Calculated properties

| Compound | Case | Theory | Remark | Result |
|---|---|---|---|---|
| CCHCHC on O-precovered Rh(111) (6.0 O/nm²) | 1.01 nm² surface supercell | r²SCAN+rVV10//rev-vdW-DF2 | the same calculation in rev-vdW-DF2 missed its lab check on clean surfaces; the slab's lower magnetic state isn't used | formation energy (against CH4(g) and H2(g)) 5.16 eV; change in adsorption energy from the clean surface (positive if weaker) 0.83 eV |
| RuF adsorbed on Ru(0001) precovered with 11.8 O per nm² | 1.02 nm² cell | RPBE//rev-vdW-DF2 | the same calculation in rev-vdW-DF2 missed its lab check on clean surfaces | formation energy (against Ru(s), HF(g) and H2(g)) 1.24 eV; change in adsorption energy from the clean surface (positive if weaker) 0.98 eV |
| chlorine substituting for oxygen in amorphous InGaZnO$_4$ with a low density of 4.75 g/cm³ | O site coordinated by one Ga (1.88 Å), two In (2.10, 2.22 Å) and one Zn (2.48 Å) in the pristine host, Fermi level at CBM, relative to ½Cl$_2$ and ½O$_2$ | HSE06 (relaxed in HSE06) | a learned potential made the glass; not checked against measurements; one site in one model; may include the glass's own relaxation; includes a lasting rearrangement of the glass | formation energy (charge -1) 1.85 eV |
| surface-bound CH$_3$CC on IrSi (011) in the b < a < c axis setting, Si-terminated | - | r²SCAN+rVV10//rev-vdW-DF2 | the same calculation in rev-vdW-DF2 missed its lab check | formation energy (against CH4(g) and H2(g)) 3.67 eV |
| SiH2Cl adsorbed on Mo(321) | - | RPBE//rev-vdW-DF2 | the same calculation in rev-vdW-DF2 missed its lab check; some starts fell apart, so it may be short-lived | formation energy (against SiH4(g), HCl(g) and H2(g)) -2.70 eV |
| N(CH$_3$)$_2$ adsorbed on the Si-terminated C54-TiSi$_2$(111) surface precovered with 8.8 Si atoms/nm² | 1.82 nm² surface supercell | optB88-vdW//rev-vdW-DF2 | the same calculation in rev-vdW-DF2 missed its lab check on clean surfaces; the surface itself rearranges; the search may have missed a lower arrangement of the layer | formation energy (against CH4(g), NH3(g) and H2(g)) 1.00 eV |
| CHCHCH adsorbed on Si-terminated CoSi2(111) precovered with 16.1 Si per nm² | 1.12 nm² cell | RPBE//rev-vdW-DF2 | the same calculation in rev-vdW-DF2 missed its lab check on clean surfaces | formation energy (against CH4(g) and H2(g)) 4.53 eV; change in adsorption energy from the clean surface (positive if weaker) 0.39 eV |
| CH3N(CH2)CH3 adsorbed on W(110) | - | r²SCAN+rVV10//rev-vdW-DF2 | the same calculation in rev-vdW-DF2 missed its lab check | formation energy (against CH4(g), NH3(g) and H2(g)) 1.36 eV |